When the (010) surface of SnSi5 (Imm2) (5.9 Å film, hydrogen-capped) is calculated with HSE06, the calculated smallest direct gap is 1.774 eV.
When BiSb₃SeS₂Te₃ (#8) is calculated with LDA (remark: doubtful: it includes the strain energy of another functional's geometry), the energy of mixing from BiSb3Se3Te3 and BiSb3S3Te3 in the R3m structure is -1.753 meV/atom.
We ran WC on a (0001) slab of InGaO₃ (#148) (19.1 Å film) and found that its electron affinity is 4.72 eV.
When L12 AuCu₃ (#221) is calculated with LDA (remark: doubtful), the mean Fermi velocity is 8.309 10⁵ m/s.
We ran PBE on a neutral Ge-on-Si antisite (site 2 of 3) in Sn2Si3C4Ge (Cm) (30-atom cell) and found that its mean outward shift of the defect site's first shell of neighbours is 0.097 Å and its largest shift of a host atom is 0.282 Å.
We ran r2SCAN on a (110) slab of zinc-blende InSb (#216) (11.7 Å film) and found that its electron affinity is 3.90 eV. Measurements on it find an electron affinity of 4.59 eV (single crystal, (110) face, photoelectric threshold minus gap).
We ran r2SCAN on a (100) slab of PdNiGe (#129) (7.2 Å film) and found that its density of states within about 0.2 eV of the Fermi level is 0.422 states/eV per atom.
We ran LDA on Fe₄SiGeO₈ (#216) and found that its density is 5.520 g/cm³, its mean distance to the nearest neighbour is 1.811 Å, its lattice constant a is 8.163 Å, its mean distance from Si to its 4 nearest neighbours is 1.640 Å and its mean distance from Ge to its 4 nearest neighbours is 1.776 Å.
When SnGeSi (#156) is calculated with PBEsol, the density of states within about 0.4 eV of the Fermi level is 0.106 states/eV per atom.
When Li₄Ta₃NbO₁₂ (#146) is calculated with PBE, the hole mass (harmonic mean over directions) is 2.774 m_e and the energy of mixing from LiTaO3 and LiNbO3 in the R3c structure is 1.539 meV/atom.
We ran PBE on the (11-20) surface of Sn4C3Ge (P3m1) (7.5 Å film) and found that its ionization energy is 4.57 eV.
We ran PBE on Zr₅ScVTe₂ (#38) (remark: doubtful: it includes the strain energy of another functional's geometry) and found that its energy of mixing from Zr6VTe2 and Sc6VTe2 in the P-62m structure is 16.77 meV/atom.
When a nanosheet of 3R-MoSe₂ (4 layers) is calculated with r2SCAN, the hole mass (harmonic mean over directions) is 0.845 m_e.
When the (110) surface of Rb2SiF6 (Fm-3m) (12.2 Å film) is calculated with HSE06@PBE, the calculated smallest direct gap is 8.729 eV.
When MgGeN₂ (#160) is calculated with PET-OMat-S (machine-learned potential) (remark: without LO-TO splitting), the top optical phonon is 784 cm-1.
When Mo₃CrN₄ (#187) is calculated with PET-OMat-S (machine-learned potential), the energy of formation is -0.49 eV/atom.
When scandium substituting for calcium (Sc_Ca) in orthorhombic CaH₂ (1 in 8) is calculated with PBEsol (remark: doubtful), the net spin moment of the cell is 0.144 μB and the largest spin moment on one atom is 0.047 μB.
When the neutral chlorine vacancy (V_Cl) in a sheet of CdCl₂ (under +0.8% of biaxial strain in its plane, 36-atom cell) is calculated with PBEsol, the net spin moment of the cell is 1 μB and the largest spin moment on one atom is 0.070 μB.
When a (112̄0) slab of Cd₃S₂Se (#164) (3.9 Å film) is calculated with LDA, the calculated smallest direct gap is 0.945 eV.
When Co₃Si (#194) is calculated with PBEsol, the density of states within about 0.2 eV of the Fermi level is 1.107 states/eV per atom.
We ran PBE on a (112̄0) slab of PdNi₂ (#164) (5.3 Å film) and found that its net moment is 0.62 μB/atom.
We ran PBE+D3(BJ) on ZrSnTe4 (P-3m1) and found that its density of states within about 0.4 eV of the Fermi level is 0.423 states/eV per atom.
We ran PBE on VNiSi (#216) (remark: without LO-TO splitting) and found that its top optical phonon is 322 cm-1.
When a (101̄0) slab of hcp Hf (#194) (13.7 Å film) is calculated with PET-OMat-S (machine-learned potential), the surface energy is 1.98 J/m2.